DFT results

RuPdGa2 (space group Fm-3m)
functional: HISS
bulk modulus: 207 GPa

orthorhombic TaCu2 (space group Fmmm)
functional: vdW-DF-cx
volume: 13.6 Å³/atom

monoclinic Cs5H3F2 (space group C2/m), +2.4% biaxial strain in the (001) plane, other dimensions held
functional: DFT (PBEsol)
static dielectric constant: 12.1

Hf2Sn (space group I4/mmm)
functional: r2SCAN meta-GGA
resistivity times mean free path, ρλ (in the basal plane): 43.37 10⁻¹⁶ Ω m²
resistivity times mean free path, ρλ (along c): 22.86 10⁻¹⁶ Ω m²